First-principles data

compound  symmetry  case  functional  ionization potential [eV]  expt.
(100) SnSiO4 surface  Pmn2_1, orthorhombic  8.9 Å thick film  GGA-PBEsol  6.41  -
(11-20) AlBAs2 surface  R3m, rhombohedral  16.4 Å thick film  GGA-PBE  4.57  -
Bi2O2Se (bismuth oxyselenide)  I4/mmm, tetragonal  (101) surface, 7.5 Å thick film  r²SCAN  4.95  Bi2O2Se (I4/mmm): ionisation energy 5.1 eV (n-type, valence band level)
NaLuS2 (sodium lutetium sulfide)  R-3m, rhombohedral  (11-20) surface, 3.8 Å thick film  HSE  6.48  -